HSE06 on r²SCAN geometries predicts that an O atom (bonded to 2 In and 1 Zn; 4.00 Å from the defect) at an O vacancy holding two H (charge +2; as one H on metal and a hydroxyl; the missing O was bonded to 4 In; nearest metals In at 2.3 Å, In at 2.3 Å, In at 2.3 Å, In at 2.6 Å and Ga at 3.6 Å) in amorphous InGaZnO4 of low density (5.53 g/cm³) (remark: such values missed their lab check; a learned potential made the glass) has a NQCC C_Q for ¹⁷O of 5.50 MHz.